Computed values

Compound & Functional & Remark & Activation energy (E$_a$) relative to the adsorbed reactant state [eV] & E$_{TS}$ relative to the gas-phase reactant [eV] \\
\hline
CH$_3$NH$_2$* dissociating to CH$_2$NH$_2$* + H* on Al/Cu-terminated η2-CuAl(001) (b < c < a) & optB88-vdW//rev-vdW-DF2 & the same calculation in rev-vdW-DF2 missed its lab check & 1.53 & 0.15 \\